Simulation summary

formula & space group & system & method & distance from the N defect atom to the nearest Pt site of the perfect lattice [Å] \\
\hline
PtAl$_2$ & Fm$\bar{3}$m, No. 225 & N at a vacancy of Pt near Pt on Al's site & r2SCAN & 1.09 \\